Task: estimate the SevenNet-l3i5+D3(BJ) (machine-learned potential) result for ordered GeS₀.₅Se₁.₅ (Cm) (biaxial ε_∥ = -3.6%, (001) plane).
Answer: lowest optical phonon at the zone centre (negative if imaginary) 53.70 cm⁻¹

Q: What does r2SCAN+D3(BJ) give for MgP2O6 (C2/m)?
A: The volume is 11.0 Å³ per atom.

Q: What does r2SCAN+D3(BJ) give for BiSb₃S₄Te₂ (Cm) (uniaxial strain ε = +2% along [010]) (remark: without LO-TO splitting)?
A: The highest zone-center phonon frequency is 262 cm⁻¹.

Q: What does PBEsol give for YMoC₂ (P6₃/mmc)?
A: The formation energy is -0.28 eV per atom.

Q: What does DD-r2SCANH+SOC give for BeCd2Te3 (P3m1) (-1.2% biaxial strain in the (0001) plane)?
A: The theoretical band gap is 1.88 eV.

Task: estimate the r2SCAN+SOC result for HfTi3Mo2Pt2 (I4mm).
Answer: density of states within about 0.2 eV of the Fermi level 0.642 states/eV per atom

Task: estimate the LDA result for ordered In₀.₂Ga₀.₂Al₀.₆N (R3m) (remark: doubtful: it includes the strain energy of another functional's geometry).
Answer: formation energy -1.32 eV per atom

Q: What does PBEsol+D3(BJ) give for Zn₃S₂Te (P3m1)?
A: The volume is 21.7 Å³ per atom.